Computed values

| Formula | Case | Functional | Remark | Work function [eV] |
|---|---|---|---|---|
| SnTe2 | sheet, two layers, parallel, Te over a deeper Te | r²SCAN+D3(BJ) | - | 5.05 |
| TaS2 | sheet, two layers, turned 180°, S over S | LDA | - | 6.19 |
| HfSeTe | sheet, two layers, parallel, Te over Te | r²SCAN | - | 4.88 |
| CrSe2 | sheet, two layers, turned 180°, Se over Se | HSE06 | doubtful: this k-mesh is coarse for a metal | 6.44 |
| TiS2 | sheet | LDA | - | 5.98 |
| GaSb | nanosheet, two monolayers stacked with a 180° twist, antimony above antimony | r²SCAN+D3(BJ) | - | 4.45 |
| PtTe<sub>2</sub> | nanosheet, two monolayers stacked with a 180° twist, tellurium above platinum | PBE+D3(BJ) | - | 4.24 |
| CoCl<sub>2</sub> | nanosheet, 180°-twisted bilayer with Cl directly above non-interfacial Cl | LDA | - | 6.23 |
| CoTe<sub>2</sub> | nanosheet, two monolayers stacked with a 180° twist, tellurium above tellurium | PBEsol | - | 4.83 |
| Ge<sub>2</sub>SbScSe<sub>5</sub> | nanosheet, parallel bilayer, Se-on-Se stacking | LDA | doubtful | 4.04 |
| MgSiS<sub>3</sub> | nanosheet, parallel bilayer, S-on-S stacking | LDA | doubtful | 5.19 |
| TaSe<sub>2</sub> | nanosheet | PBE+D3(BJ) | - | 5.36 |
| CuAl<sub>2</sub>S<sub>4</sub> | nanosheet, two monolayers stacked with a 180° twist, sulfur above sulfur | PBE+D3(BJ) | doubtful | 6.60 |
| ScBiSe2Te | sheet, two layers, parallel, Te over a deeper Se | PBE+D3(BJ) | doubtful: the run may have ended in a false, metastable or unconverged electronic or spin state | 6.20 |
| NbS<sub>2</sub> | nanosheet, two monolayers stacked with a 180° twist, sulfur above niobium | LDA | - | 6.32 |
| GeSSe | nanosheet, bilayer, parallel stacking, Se over Ge | PBE+D3(BJ) | doubtful | 5.89 |